Simulation summary

At the r2SCAN+rVV10 level, a surface Ge atom (bonded to 3 Ge, and to Al of the adsorbate; 0.2 Å below the adsorbate-free surface's top heavy atom) beside intact adsorbed AlMe2(OiPr) on p(2×2) asymmetric-dimer reconstruction of clean Ge(100) (at a coverage of 0.78/nm²) shows a lower end of the Ge–Ge bond-length range of 2.46 angstrom, a longest Ge-Ge bond distance of 2.53 angstrom and a surface–adsorbate Ge–Al bond length of 2.59 angstrom.